First-principles data

optB88-vdW//rev-vdW-DF2 run on reaction Mo(CH2CHCH2)Cp(CO)2* → MoCp(CO)2* + CH2CHCH2* on Mo(110) (remark: the same calculation in rev-vdW-DF2 missed its lab check; it probably has a faster way to split; only an estimate, as no saddle converged) finished: ETS − EIS, with the adsorbed reactant as initial state = 0.10 eV, transition-state energy referenced to the vapor-phase reactant = -4.75 eV
RPBE//rev-vdW-DF2 run on SiF3CH3* dissociation into CH3* and SiF3* on Ru(0001) (remark: the reactant is unbound in this method, so this means little) finished: ETS − EIS, with the adsorbed reactant as initial state = 1.37 eV